DFT (PBE) run on LiNaH2 [P4/mmm, No. 123], (001)-plane biaxial strain: -1% (remark: doubtful) finished: CBM effective mass = 0.47 m0
DFT (PBEsol) run on Ag4OS [P-43m] finished: CBM effective mass = 0.39 m0
DFT (PBE) run on K2IBr [P4/mmm] finished: CBM effective mass = 0.33 m0
SCAN run on AgO4I [I-42m, No. 121] (remark: doubtful: the gap is so narrow that the bands may be inverted) finished: CBM effective mass = 0.36 m0
revPBE run on AlPO4 [I-4], +1.2% uniaxial strain along [110] finished: CBM effective mass = 0.57 m0
DFT (PBEsol) run on HfMoO5 [Pm], -0.75% biaxial strain in the (001) plane (remark: doubtful) finished: CBM effective mass = 0.73 m0
DFT-LDA run on Ga2In3P5 [I-4m2, No. 119], uniaxial strain ∥ [100]: -1.2% finished: CBM effective mass = 0.08 m0
DFT (PBE) run on In4CdMgO8 [F-43m, No. 216], at the lattice parameters of MgCdGa4O8 finished: CBM effective mass = 0.26 m0
rVV10 run on NbLaPb2O6 [Pmm2, No. 25] finished: CBM effective mass = 0.40 m0
r2SCAN meta-GGA run on ZnCd2MgTe4 [Cm, No. 8], [100]–[010] shear strain: +3% finished: CBM effective mass = 0.13 m0
r2SCAN meta-GGA run on tetragonal Ru2Ge3 finished: CBM effective mass = 2.01 m0
DFT (PBE) run on silver tantalate [Pm-3m, No. 221] finished: CBM effective mass = 0.33 m0
optB88-vdW run on KH2PO3S [Cm, No. 8] finished: CBM effective mass = 0.46 m0
revPBE+D3(BJ) run on Pb2NaRbF6 [P4/mmm, No. 123] finished: CBM effective mass = 0.43 m0
DFT (PBE) run on monoclinic soda ash, (001)-plane biaxial strain: -0.75% finished: CBM effective mass = 0.61 m0
DFT-LDA run on high quartz (silicon dioxide), +2.4% (0001) biaxial strain, out-of-plane dimension fixed finished: CBM effective mass = 0.67 m0; vs measured: SiO2 (amorphous): electron mass 0.5 m_e (film, tunnelling effective mass, thermally grown thin oxide, Fowler-Nordheim tunnelling)